{"compound": "ordered Sn₀.₅Ge₀.₅Se₂", "space_group": "No. 164", "method": "LDA (VWN)", "density of states within about 0.2 eV of the Fermi level [states/eV per atom]": 0.303}
{"compound": "Ga₂PtRh", "space_group": "No. 123", "method": "DFT (PBE)", "density of states within about 0.2 eV of the Fermi level [states/eV per atom]": 0.438, "mean Fermi velocity [10⁵ m/s]": 5.615}
{"compound": "In₂SbBi", "space_group": "No. 11", "system": "under biaxial strain of +2.4% in the (001) plane, other dimensions fixed", "method": "DFT (PBE)", "density of states within about 0.2 eV of the Fermi level [states/eV per atom]": 0.323, "mean in-plane stress, positive in tension [GPa]": 1.424}
{"compound": "FeScLa₂O₆", "space_group": "No. 123", "system": "cell parameters taken from La₂ScAlO₆", "method": "DFT-LDA", "density of states within about 0.2 eV of the Fermi level [states/eV per atom]": 0.364, "spin polarisation near the Fermi level [%]": -79.02, "largest spin moment on one atom [μB]": 2.006}